compound & space group & system & theory & remark & formation enthalpy [eV atom⁻¹] \\
\hline
V₃PdCd₈ & P4/mmm & - & DFT-r2SCAN & not the ground state; doubtful: it includes the strain energy of another functional's geometry & 0.1 \\
Ru4GeSi3 & P21 & - & AM05 & doubtful: it includes the strain energy of another functional's geometry & -0.6 \\
LuCoTeSe & P3m1 & - & PET-OMat-S (machine-learned potential) & doubtful: it relaxed to a cell whose proportions differ from the given one's by over 8% & -0.8 \\
LiGaTaP₃ & Ama2 & - & PET-MAD-S 1.6 (machine-learned potential) & - & -0.3 \\
Ca₄BiI₅ & I4/mmm & - & revPBE+D3(BJ) & doubtful: it includes the strain energy of another functional's geometry & -1.6 \\
HfZrSn2S8 & C2/m & - & r2SCAN+rVV10 & doubtful: it includes the strain energy of another functional's geometry & -1.2 \\
InGaO₃ & R32 & - & SevenNet-0 (machine-learned potential) & - & -1.7 \\
TaNbO₅ & P1 & P1 ordering, 67% unlike pairs & optB88-vdW & - & -3.1 \\
Cu2NBr & C2 & - & DFT (LDA) & - & 0.2 \\
ordered GeS₀.₂₅Se₀.₇₅ & Pm & - & rVV10 & - & -0.3 \\
TlGaSeTe & R3m & - & PBE+D3(BJ) & - & -0.2 \\
HgGaTe₂ & R3̄m & - & DFT-r2SCAN & doubtful: it includes the strain energy of another functional's geometry & -0.2 \\